A Zn atom (bonded to 4 O; 2.30 Å from the defect) at an O vacancy holding one H (charge -1; as H on metal; the missing O was bonded to 1 In, 1 Ga and 2 Zn; nearest metals Zn at 1.9 Å, Ga at 1.9 Å, In at 2.2 Å, Zn at 2.3 Å and Zn at 3.4 Å) in amorphous In-Ga-Zn oxide (In:Ga:Zn = 5:1:6) was studied in r2SCAN meta-GGA (remark: such values missed their lab check; a learned potential made the glass; it may ionize in a larger cell; metals trap two of the electrons, and in HSE06 such forms are almost never as stable as charge +1), where its quadrupole coupling C_Q of ⁶⁷Zn equals 34.5 MHz and its field-gradient asymmetry η equals 0.63.

Within transition-state theory on HSE06-D3(BJ)//r2SCAN+rVV10, the reaction MoO2Cl2 → MoO2Cl* + Cl* at a full inhibitor layer of acetylacetone (enol) (bound by Hacac + OH* → C5H7O2* + H2O; 3.3 per nm²) on amorphous HfO$_2$ film surface with an areal OH density of 6.7/nm² (cell footprint 1.19 nm², gas pressure set to 10 Pa) (remark: not checked against measurements; a surface atom is drawn up, over an unknown barrier; from a constrained structure, not a true saddle; one patch of a glass that a learned potential made; the product can fall back, so it assumes a further step that takes 1 s; the top may be a constrained point on the way into the layer; with estimated vibrations) is found to have a log10 of the net rate per site in s⁻¹, ignoring competing reactions (250 °C) of -9.2, a log10 of the net rate per site in s⁻¹, ignoring competing reactions (400 °C) of -10.3 and a log10 of the net rate per site in s⁻¹, ignoring competing reactions (550 °C) of -10.9.

Within DD-PBE0 on HSE06 geometries, F on O's site next to Sn on Si's site in α-quartz SiO2 (P3221) (charge 0, spin 1/2, about C1 symmetry, nucleus: Si with 4 O at 1.59 to 1.62 Å, 3.31 Å from the atom with the most spin) (remark: the isotropic part lacks core polarization) is found to have an isotropic ²⁹Si hyperfine coupling a of -5.27 MHz and an axial ²⁹Si hyperfine coupling b (A∥ = a + 2b) of -1.31 MHz.

The reaction [C7H7N]H* + Hf(NMe2)4 → [C7H7N]Hf(NMe2)3* + HNMe2 (Hf(NMe2)4 = tetrakis(dimethylamido)hafnium) at a full inhibitor layer of p-toluidine (bound by toluidine → C7H8N* + ½ H2; 2.0 per nm²) on bare (110) face of tungsten (cell footprint 1.48 nm², gas pressure set to 10 Pa) was studied in transition-state theory on r2SCAN+rVV10 (remark: not checked against measurements; with estimated vibrations), where its log10 of the net rate per site in s⁻¹, ignoring competing reactions (150 °C) equals -1.7, its log10 of the net rate per site in s⁻¹, ignoring competing reactions (250 °C) equals -2.7 and its log10 of the net rate per site in s⁻¹, ignoring competing reactions (350 °C) equals -3.3.

Within r2SCAN+rVV10//rev-vdW-DF2, the Langmuir-Hinshelwood step hfac* + H$_2$O* → Hhfac* + OH* on Ir(211) (Hhfac: hexafluoroacetylacetone (enol), hfac: hexafluoroacetylacetonate) (remark: the same calculation in rev-vdW-DF2 missed its lab check) is found to have an activation barrier from the separately adsorbed reactants of 0.20 eV.

Mo on the Cu site in C16 CuAl$_2$ was studied in r2SCAN meta-GGA (remark: not checked against measurements), where its relaxation volume equals 9.6 Å³, its slope of the formation energy with tensile biaxial strain in the (001) plane equals -99 meV/% and its slope of the formation energy with tensile strain under uniaxial stress along [100] equals -31 meV/%.

Within RPBE//r2SCAN+rVV10, the etch step (*Ge)(*Si)(*SiH)SiH + HCl(g) → (*Ge)(*SiH)SiHCl + *SiH (HCl breaking the Si-Si back bond; Ge in place of one of the site's Si neighbours) on (2×1)-reconstructed Si(100) carrying one H on every dimer atom (1.18 nm² slab cell) (remark: r2SCAN+rVV10 missed its lab check on barriers; a higher saddle may lie on the way; other bonds change too) is found to have an activation barrier (from the adsorbed state) of 1.51 eV, a transition-state energy (relative to the separated reactants) of 1.65 eV, a reverse barrier of 1.47 eV and an overall barrier (largest rise from any state to a later one) of 1.69 eV.

Within LAK on r2SCAN geometries, an O atom (bonded to 1 In, 1 Ga and 2 Zn; to 2 In and 2 Zn without the defect; 1.84 Å from the defect) at an O vacancy holding one H (charge +1; as H on metal; the missing O was bonded to 1 In, 1 Ga and 2 Zn; nearest metals Ga at 1.9 Å, In at 2.2 Å, Zn at 2.3 Å, Zn at 2.5 Å and Zn at 3.6 Å) in amorphous InGaZnO$_4$ quenched at 270 K/ps (remark: such values missed their lab check; a learned potential made the glass; includes a lasting rearrangement of the glass; the sign means little, as η is near 1) is found to have a quadrupole coupling C_Q of ¹⁷O of 2.44 MHz.

a sliding α-In$_2$Se$_3$ vdW bilayer (inner cation planes fourfold coordinated, initial stacking AcBbA BcCaB, final stacking AcBbA CaAbC) (ε$_{xx}$ = ε$_{yy}$ = -1%, atomic planes listed from the bottom, A/B/C for anions and a/b/c for cations) was studied in optB86b-vdW (remark: the same calculation in r2SCAN+rVV10 missed its lab check; a layer's own planes slip at some shifts, so it may keep its form only by symmetry; sensitive to the choice of valence shells), where its width of a shear domain wall (Frenkel-Kontorova model) equals 3.49 nm.

the Zr + Tc system (two neutral atoms in free space) (lowest state found, E$_{int}$/V$_{nn}$, with V$_{nn}$ the nuclear repulsion energy) was studied in scalar-relativistic r2SCAN (remark: not checked against measurements; r2SCAN's free Zr atom has a configuration that isn't the lowest in CCSD(T); r2SCAN's free Tc atom has a configuration that isn't the lowest in CCSD(T)), where its screening function (1.6 Å apart) equals 9.91e-05, its screening function (1.8 Å apart) equals -0.000239 and its screening function (2 Å apart) equals -0.000346.

Within DFT (PBEsol), wurtzite GaN with Lu on 41.7% of the cation sites (stress-free, one quasi-random Ga28Lu20N48 cell) (remark: not checked against measurements) is found to have an electromechanical coupling kt² of 12.6 %.

Within r2SCAN-D4//ωB97X-D3(BJ), the gas-phase conversion of MoOCl$_4$ to MoO(CH$_3$O)Cl$_3$ via protonolysis by CH$_3$OH with release of HCl (remark: the same calculation in ωB97M-V missed its lab check on activation energies) is found to have an activation enthalpy at 298 K (from separated reactants, singlet path) of -11.0 kJ/mol.

The etch step *Al + *OH + HBr(g) → *Al-Br + H2O(g) (HBr turning OH into H2O; once the site has reacted with 1 HBr) on bare (0001) surface of α-Al$_2$O$_3$ (A$_{cell}$ = 1.37 nm²) was studied in HSE06-D3(BJ)//r2SCAN+rVV10, where its computed gap of the thin slab with its surface states (before the step) equals 5.66 eV, its highest occupied level of the slab (before the step, relative to vacuum) equals -7.54 eV, its lowest unoccupied level of the slab (before the step, relative to vacuum) equals -1.88 eV, its computed gap of the thin slab with its surface states (at the transition state) equals 5.68 eV, its computed gap of the thin slab with its surface states (after the step, with any gaseous product gone) equals 4.90 eV and its highest occupied level of the slab (after the step, with any gaseous product gone, relative to vacuum) equals -7.44 eV.

Within HSE06 on r2SCAN+rVV10 geometries, silicon-doped tetragonal-phase Hf$_{0.5}$Zr$_{0.5}$O$_2$ (P42/nmc), doping level 6.25% of cation sites (Hf$_{15}$Zr$_{15}$Si$_2$O$_{64}$ SQS supercell, one configuration, matched to the polar phase's (001) plane at -2% biaxial strain, own lowest-energy orientation) (remark: the same calculation in r2SCAN+rVV10 missed its lab check; the tetragonal cell is distorted, and is tetragonal only on average) is found to have an energy relative to the polar Pca21 film of -49.4 meV per formula unit.

Within scalar-relativistic r2SCAN, the Ni + Ga system (two neutral atoms in free space) (lowest state found, E$_{int}$/V$_{nn}$, with V$_{nn}$ the nuclear repulsion energy) (remark: not checked against measurements) is found to have a screening function (1.2 Å apart) of 0.00321, a screening function (1.3 Å apart) of 0.00204, a screening function (1.4 Å apart) of 0.00124, a screening function (1.5 Å apart) of 0.000692, a screening function (1.6 Å apart) of 0.000317 and a screening function (1.8 Å apart) of -0.000105.

An In atom (bonded to 6 O at 2.08 to 2.43 Å) in amorphous InZnO_x (In/Zn = 1/3) (non-defective cell, melt-quench realization 3) was studied in LAK on r2SCAN geometries (remark: such values missed their lab check, which had only other elements; a learned potential made the glass), where its quadrupole coupling C_Q of ¹¹⁵In equals 282 MHz.

Within harmonic transition-state theory on rev-vdW-DF2, AlH(CH$_3$)F* → Al(CH$_3$)F* + H* on the Al-terminated RuAl(100) surface (remark: this method missed its lab check on barriers) is found to have a log10 of the forward rate constant in s⁻¹ (200 °C) of 3.2, a log10 of the forward rate constant in s⁻¹ (300 °C) of 5.0, a log10 of the forward rate constant in s⁻¹ (400 °C) of 6.4, a log10 of the backward rate constant in s⁻¹ (300 °C, per site at unit coverages) of 11.3 and a log10 of the reaction probability per collision from the gas (300 °C) of 0.0.

A metal with a share of the trapped electrons at interstitial H (charge -1; with two electrons trapped on metals) in amorphous InZnO_x (In/Zn = 1/2) was studied in LAK on r2SCAN geometries (remark: such values missed their lab check, which had only other elements; a learned potential made the glass; most sites may ionize in a larger cell; some sites include a lasting rearrangement of the glass; most sites are probably less stable than at charge +1), where its size of the quadrupole coupling C_Q of ¹¹⁵In (mean over 9 sites where that is In) equals 304 MHz, its size of the quadrupole coupling C_Q of ¹¹⁵In (lowest of 9 sites where that is In) equals 214 MHz, its size of the quadrupole coupling C_Q of ¹¹⁵In (highest of 9 sites where that is In) equals 508 MHz and its scatter (1σ) of the size of the quadrupole coupling C_Q of ¹¹⁵In (over 9 sites where that is In) equals 99 MHz.

gas-phase fragmentation of the AlHI$_2$⁻ anion to AlHI⁻ and atomic iodine was studied in ωB97M-V//ωB97X-D3(BJ) (remark: not checked against measurements), where its dissociation energy at 0 K equals 2.78 eV.

Within PBEsol (partly with r2SCAN force constants) + T-matrix and Boltzmann transport, W on B's site in BN (F-43m) (charge +1, 2 unpaired electrons, no free-carrier scattering) (remark: the same calculation in r2SCAN missed its lab check on dopants that give free carriers; the defect's scattering is probably a little low; leaves out scattering by the defect's spin or reorientation; from a small supercell, whose images affect the defect strongly) is found to have a threshold defect concentration (lowering the lattice thermal conductivity at 300 K by 10%) of 2.5e+18 cm⁻³ and a threshold defect concentration (lowering the lattice thermal conductivity at 300 K by 50%) of 4.3e+19 cm⁻³.

Within HSE06 hybrid DFT, a Cl interstitial in ferroelectric orthorhombic ZrO$_2$ (remark: the guest may have taken a host atom's site) is found to have a distance from the Cl atom to its nearest neighbour, Zr (charge +1) of 2.40 Å, a distance from the Cl atom to its nearest neighbour, Zr (charge -1) of 2.39 Å and a distance from the Cl atom to its nearest neighbour, Zr (charge -2) of 2.41 Å.

A C atom (bonded to 3 H and Al; one of 2 alike) of intact adsorbed AlHMe2 on pristine NiAl(110) (surface coverage 1.08 nm⁻²) was studied in RPBE ΔSCF on r2SCAN+rVV10 geometries (remark: not checked against measurements; partly dissociated, with a bond stretched by over 18%), where its core-level C 1s binding-energy shift (relative to C bonded to 3 H and Al in gaseous AlHMe2, after adding the adsorbate-free surface's work function) equals -2.01 eV.

Within HISS, F_O in amorphous In-Ga-Zn-O (In:Ga:Zn = 2:3:1) (O site, originally CN = 3 with r(O–Ga) = 1.85, 2.02 Å and r(O–In) = 2.09 Å) (remark: a learned potential made the glass; not checked against measurements; one site in one model) is found to have a reaction energy of filling the O vacancy (negative if favourable) (from ½F2, charge 0 when empty and +1 when filled, Fermi level at the conduction band minimum) of -4.53 eV and a reaction energy of filling the O vacancy (negative if favourable) (from ½F2, charge +2 when empty and +1 when filled, Fermi level at the conduction band minimum) of -4.81 eV.

Within r2SCAN+rVV10, C adatom on free-standing monolayer phosphorene is found to have a most stable charge with Fermi level in mid gap of 0.00 e.

Within B2GP-PLYP-D3(BJ)//ωB97X-D3(BJ), the InBr$_2$ + H⁻ channel of DEA to gaseous InHBr$_2$ (remark: not checked against measurements) is found to have a thermochemical threshold energy at 0 K of 2.14 eV.

An O atom (neighbours Zn at 2.01 Å (which has 4 O), In at 2.15 Å (5 O), In at 2.16 Å (6 O), Zn at 2.18 Å (5 O)) in amorphous mixed oxide of indium, gallium and zinc in the atomic proportions 1:1:4 (non-defective cell, melt-quench realization 2) was studied in LAK ΔSCF on r2SCAN geometries (remark: not checked against measurements; a learned potential made the glass), where its core-level O 1s binding-energy shift (relative to its element's mean in the defect-free film) equals -0.65 eV.

Within r2SCAN+rVV10, wurtzite AlN with In on 33.3% of the cation sites ((0001) film at +1% biaxial strain, one quasi-random Al32In16N48 cell) is found to have a mean Born effective charge of Al (perpendicular to c) of 2.59 e, a mean Born effective charge of Al (along c) of 2.71 e, a mean Born effective charge of In (perpendicular to c) of 2.71 e, a mean Born effective charge of In (along c) of 2.92 e, a mean Born effective charge of N (perpendicular to c) of -2.63 e and a mean Born effective charge of N (along c) of -2.78 e.

K$_4$P$_3$ (#63) (r2SCAN-relaxed structure, a < b < c) was studied in HSE06 + Boltzmann transport with a constant mean free path (remark: not checked against measurements; without dispersion, so weakly bound layers or chains may lie too far apart), where its transverse orbital magnetoresistance Δρ/ρ (averaged over three axes, with field times mean free path at 100 T nm) equals 0.37 %, its transverse orbital magnetoresistance Δρ/ρ (averaged over three axes, with field times mean free path at 1000 T nm) equals 32 %, its longitudinal orbital magnetoresistance Δρ/ρ (averaged over three axes, with field times mean free path at 100 T nm) equals 0.14 % and its longitudinal orbital magnetoresistance Δρ/ρ (averaged over three axes, with field times mean free path at 1000 T nm) equals 7.2 %.

Within r2SCAN+rVV10, wurtzite GaN with Zn on 8.33% of the cation sites and Ti on 8.33% of the cation sites ((0001) film at -2% biaxial strain, one quasi-random Ga40Zn4Ti4N48 cell) is found to have a mean Born effective charge of N (perpendicular to c) of -2.66 e and a mean Born effective charge of N (along c) of -2.85 e.

Within r2SCAN+rVV10, one HF molecule in organosilicate glass (SiCOH) with two methyl groups to three Si (modelled as Si27C18O45H54) (at one cell's bottleneck, centred 2.19 Å from the nearest atom of the undisturbed glass, closest contact H to H 1.87 Å, at the transition state) (remark: the glass is a bond-switching model; a lower path may be missing) is found to have a harmonic wavenumber of the guest with the glass held still (highest mode) of 3960 cm-1, a harmonic wavenumber of the guest with the glass held still (2nd highest mode) of 310 cm-1, a harmonic wavenumber of the guest with the glass held still (3rd highest mode) of 130 cm-1, a harmonic wavenumber of the guest with the glass held still (4th highest mode) of 90 cm-1 and a harmonic wavenumber of the guest with the glass held still (5th highest mode) of 60 cm-1.

Within DFT-LDA, La-doped wurtzite AlN with La on 16.7% of cation sites, filling adjacent (0001) planes one after another (Al$_{40}$La$_8$N$_{48}$ supercell, cell shape and volume relaxed to zero stress) (remark: the same calculation in r2SCAN+rVV10 missed its lab check) is found to have an optical permittivity perpendicular to c of 6.12 and an optical permittivity along c of 5.59.

the reaction CH3C(CH3)CH3* → CH3C(CH2)CH3* + H* on N-terminated ε-TaN(10-11) was studied in harmonic transition-state theory on RPBE//rev-vdW-DF2, where its log10 of the forward rate constant in s⁻¹ (200 °C) equals 13.0, its log10 of the forward rate constant in s⁻¹ (300 °C) equals 13.1, its log10 of the forward rate constant in s⁻¹ (400 °C) equals 13.1 and its log10 of the backward rate constant in s⁻¹ (300 °C, per site at unit coverages) equals 5.1.